CaC2O4N4H6 (space group P21/c) by DFT-HSE06 => theoretical smallest direct gap 6.47 eV, theoretical energy gap including spin-orbit interaction 6.41 eV
Ca2Rh3IrAs4 (space group P-4m2) by DFT-r2SCAN => Rh–As nearest-neighbor distance 2.41 angstrom, Ir–As nearest-neighbor distance 2.51 angstrom, Ca–Rh nearest-neighbor distance 3.21 angstrom
BaRh4As2 (space group P42/mnm) by DFT-r2SCAN => principal EFG component V_zz at the As site 3.33 ×10²¹ V/m², asymmetry parameter of the electric field gradient at As 0.88, abs(C_Q) for As 25.0 MHz, highest zero-field quadrupole resonance frequency of the As nuclei 14.0 MHz
Ba3Pt7Au2 (space group R-3m) by DFT-r2SCAN => bulk elastic modulus 124 GPa